Compound	Case	Functional	Remark	Result
W_Ga + H near the interface of amorphous Al2O3 on amorphous InGa3Zn2O8	at a depth of 0.6 Å in amorphous InGa3Zn2O8 from interface 1	TASK	one site in one model; shallow levels aren't counted; the passivant doesn't stay bonded at the defect; includes a wider rearrangement of the stack	stable charge state q for any EF in the a-InGa3Zn2O8 gap 4 e
non-crystalline Si3N4 with 4.3 surface NH2 and 4.3 surface NH per square nanometer	reaction [CHO2]* + Ru(EtCp)2 → EtCp* + [CHO2]Ru(EtCp) (Ru(EtCp)2 = bis(ethylcyclopentadienyl)ruthenium) at a full inhibitor layer of HCOOH (bound by HCOOH + NH2* → CHO2* + NH3; 4.3 per nm²), 1.16 nm² periodic slab, gas held at 10 Pa	transition-state theory on ωB97M-V//r2SCAN+rVV10	not checked against measurements; a higher saddle may lie on the way; from a constrained structure, not a true saddle; its edge-sharing tetrahedra may be unusually reactive; one patch of a glass that a learned potential made; the slab has a lower form; with estimated vibrations	log10 of net reaction events per site per second at 150 °C, disregarding competing reactions -41.7; log10 of net reaction events per site per second at 250 °C, disregarding competing reactions -34.0; log10 of net reaction events per site per second at 350 °C, disregarding competing reactions -28.7
F at the coincidence interface of Mo(110) with Ti-terminated TiN(111)	one solute atom per 0.98 nm², matched at 14:13 surface cells, rotated by 0.8°, TiN strained by 0.2% and -2.7%	DFT (r2SCAN)	not checked against measurements; an idealized interface, with no sites tried inside the TiN	free-surface segregation energy of a solute from a substitutional site in bulk Mo to the Mo fracture surface (negative if bound) -5.29 eV
reaction AlH2(Cp)* → AlH(Cp)* + H* on Al-terminated γ-TiAl(110)	-	RPBE//rev-vdW-DF2	the saddle has no imaginary mode on a rigid slab; the path may not begin at the reactant's pose	apparent activation barrier, referenced to the gas-phase reactant -1.10 eV
gaseous La(iPr-fmd)	name: (N,N'-diisopropylformamidinato)lanthanum	ωB97M-V//ωB97X-D3(BJ)	a ground state's spin is unsure	ground-state 2S + 1 value 1
bare Ru(0001)	reaction HfCp2Cl2 → C10H9Cl2Hf* + H* (by C-H scission; HfCp2Cl2 = dichlorobis(cyclopentadienyl)hafnium), 1.01 nm² cell, gas at 10 Pa	transition-state theory on rev-vdW-DF2//r2SCAN+rVV10	this method missed its lab check on sticking probabilities; a higher saddle may lie on the way; a lower path may exist; assumes that the H is carried off; other bonds change too; with estimated vibrations	log10 of net reaction events per site per second at 150 °C, disregarding competing reactions 4.1; log10 of net reaction events per site per second at 250 °C, disregarding competing reactions 4.1; log10 of net reaction events per site per second at 350 °C, disregarding competing reactions 4.0; log10 of net reaction events per site per second at 450 °C, disregarding competing reactions 4.0
gas-phase dissociation TiCl2(OMe)2⁻ → TiCl2(OMe) + OCH3⁻	-	ωB97M-V//ωB97X-D3(BJ)	not checked against measurements	ΔE_diss(0 K) 4.15 eV
dimerized Si(100)-(2×1) surface saturated with one H atom per dimer atom	tricarbonyl(trimethylenemethane)ruthenium adsorbed on a full inhibitor layer of butylphosphonic acid (bound by BuPO3H2 + H* → PC4H10O3* + H2; 5.1 per nm²), less one molecule per cell,, 1.18 nm² surface unit cell	r2SCAN+rVV10	-	closest C···H contact, C of the molecule to H of an inhibitor 2.71 Å; z(Ru, precursor) − z(top heavy atom, undisturbed layer) 1.3 Å
a free-standing (001) film of 6 cation layers cut from polar orthorhombic (Pca21) ZrO2	polar axis c, with 1 × (F⁻ added on the positive face and H⁺ added on the negative face) per 27 Å² cell	LDA on r2SCAN+rVV10 geometries	not checked against measurements; sensitive to the arrangement of H	vacuum level step across the film (positive-polarization side minus negative-polarization side) -0.17 eV
wurtzite GaN with Sc on 8.33% of the cation sites	(0001) film at 0% biaxial strain, one quasi-random Ga44Sc4N48 cell, single domain	DFT (LDA)	the same calculation in r2SCAN+rVV10 missed its lab check	out-of-plane d33,f of a substrate-clamped film 2.85 pm/V
gas-phase reaction Pt(PF3)4 → Pt(PF3)3 + PF3	-	a collision-limit estimate on CCSD(T)//PBE0-D3(BJ)	not checked against measurements	common logarithm of an upper bound on the high-pressure-limit rate constant in s⁻¹ at 200 °C 8.8; common logarithm of an upper bound on the high-pressure-limit rate constant in s⁻¹ at 300 °C 11.0; common logarithm of an upper bound on the high-pressure-limit rate constant in s⁻¹ at 400 °C 12.5
initially bare Ge(100), with buckled dimers (p(2×2)), after adsorbing 4.7 HF per nm²	1.28 nm² cell	r2SCAN+rVV10	a rebuilt layer, which a real surface needn't reach	mean net atomic charge (Bader) of added F with 2 Ge neighbours -0.80 e; mean F-Ge bond distance for added F coordinated to 2 Ge 2.018 Å